Simulation summary

With HSE06, we obtain for an O vacancy with added 2 F near the interface of amorphous HfO2 on amorphous InGa3Zn2O8 (1.0 Å into the amorphous HfO2 from interface 1) (remark: one site in one model; includes a wider rearrangement of the stack; a lower structure may be missing; not checked against measurements) a passivation reaction energy referenced to F2 molecules, with the Fermi level at mid-gap of amorphous InGa3Zn2O8 (negative = exothermic) of -5.08 eV and a passivation energy from 2 HF with H2 as by-product, negative when exothermic, Fermi level mid-gap in amorphous InGa3Zn2O8 of 0.73 eV.

Calculations on an O vacancy with added F near the interface of amorphous HfO2 on amorphous InGaZnO4 (5.7 Å into the amorphous HfO2 from interface 1) with r2SCAN (remark: one site in one model; a lower structure may be missing; not checked against measurements) yield a passivation reaction energy referenced to F2 molecules, with the Fermi level at mid-gap of amorphous InGaZnO4 (negative = exothermic) of -3.10 eV and an energy of reaction for passivation from HF with 1/2 H2 given off, Fermi energy at midgap of amorphous InGaZnO4 (negative = exothermic) of -0.28 eV.